{"formula": "KAcO2", "sg": "R-3m", "xc": "DFT-r2SCAN", "ρ_calc [g/cm^3]": 6.14, "energy above the lowest-energy combination of other phases [meV/atom]": -88, "cohesive energy (E_coh) [eV per atom]": 5.29}
{"formula": "Cs₃Zr₄Se₈", "sg": "R3̄m, rhombohedral", "xc": "r2SCAN+rVV10", "ρ_calc [g/cm^3]": 5.29, "energy above the lowest-energy combination of other phases [meV/atom]": 29, "cohesive energy (E_coh) [eV per atom]": 4.80, "density of states at the Fermi energy [per eV per atom]": 0.42}
{"formula": "HfZrCu", "sg": "P4/nmm, tetragonal", "xc": "DFT-r2SCAN", "ρ_calc [g/cm^3]": 9.76, "energy above the lowest-energy combination of other phases [meV/atom]": 0, "cohesive energy (E_coh) [eV per atom]": 5.46, "density of states at the Fermi energy [per eV per atom]": 0.47}
{"formula": "ScInS₂Cl₂", "sg": "Pmmn, orthorhombic", "xc": "DFT-r2SCAN", "ρ_calc [g/cm^3]": 3.31, "energy above the lowest-energy combination of other phases [meV/atom]": 44, "cohesive energy (E_coh) [eV per atom]": 4.16}
{"formula": "MgHgBr₂", "sg": "R3̄m, rhombohedral", "xc": "r2SCAN+rVV10", "ρ_calc [g/cm^3]": 5.53, "energy above the lowest-energy combination of other phases [meV/atom]": 73, "cohesive energy (E_coh) [eV per atom]": 2.59}
{"formula": "Al₂SnO(BO₃)₂", "sg": "R3̄, rhombohedral", "xc": "r2SCAN+rVV10", "ρ_calc [g/cm^3]": 3.08, "energy above the lowest-energy combination of other phases [meV/atom]": 147, "cohesive energy (E_coh) [eV per atom]": 6.25}
{"formula": "SbBr3", "sg": "Cmcm", "xc": "r2SCAN+rVV10", "ρ_calc [g/cm^3]": 5.27, "energy above the lowest-energy combination of other phases [meV/atom]": 81, "cohesive energy (E_coh) [eV per atom]": 2.39, "measured": "SbBr3 (phase not stated): density 4.35 g/cm³ (298 K), cohesive energy 2.25 eV per atom (heats of formation)"}
{"formula": "Sr2TaTcO6", "sg": "Fm-3m", "xc": "DFT-PBEsol", "ρ_calc [g/cm^3]": 7.25, "density of states at the Fermi energy [per eV per atom]": 0.14}
{"formula": "RbAc₂CuSeS₃", "sg": "Cmcm, orthorhombic", "xc": "DFT-PBEsol", "ρ_calc [g/cm^3]": 5.66}
{"formula": "BiNbS₂", "sg": "P6̄m2, hexagonal", "xc": "rev-vdW-DF2", "ρ_calc [g/cm^3]": 6.98, "energy above the lowest-energy combination of other phases [meV/atom]": 6, "density of states at the Fermi energy [per eV per atom]": 0.22}
{"formula": "LiBaAuSb₂", "sg": "P4/nmm, tetragonal", "xc": "DFT-PBE", "ρ_calc [g/cm^3]": 7.29, "energy above the lowest-energy combination of other phases [meV/atom]": 65, "cohesive energy (E_coh) [eV per atom]": 3.06, "density of states at the Fermi energy [per eV per atom]": 0.38}
{"formula": "Ba₆HfTi₅O₁₈", "sg": "Amm2, orthorhombic", "xc": "r2SCAN+rVV10", "ρ_calc [g/cm^3]": 6.42, "energy above the lowest-energy combination of other phases [meV/atom]": 4, "cohesive energy (E_coh) [eV per atom]": 6.72}
{"formula": "CaPd₅", "sg": "P6/mmm, hexagonal", "xc": "r2SCAN+rVV10", "ρ_calc [g/cm^3]": 8.97, "energy above the lowest-energy combination of other phases [meV/atom]": 21, "cohesive energy (E_coh) [eV per atom]": 4.42, "density of states at the Fermi energy [per eV per atom]": 0.87}
{"formula": "Cd2ZrF8·6H2O", "sg": "C2/c", "xc": "r2SCAN+rVV10", "ρ_calc [g/cm^3]": 3.52, "energy above the lowest-energy combination of other phases [meV/atom]": -15, "cohesive energy (E_coh) [eV per atom]": 4.01, "measured": "density 3.3 g/cm³"}
{"formula": "Sr3PdGa5", "sg": "P-62m", "xc": "DFT-r2SCAN", "ρ_calc [g/cm^3]": 5.20, "energy above the lowest-energy combination of other phases [meV/atom]": 45, "cohesive energy (E_coh) [eV per atom]": 3.23, "density of states at the Fermi energy [per eV per atom]": 0.61}
{"formula": "B3 BeS", "xc": "DFT-r2SCAN", "ρ_calc [g/cm^3]": 2.35, "energy above the lowest-energy combination of other phases [meV/atom]": -1225, "cohesive energy (E_coh) [eV per atom]": 4.59, "measured": "density 2.36 g/cm³ (ZnS type), cohesive energy 824 kJ/mol, or 4.27 eV per atom (heats of formation)"}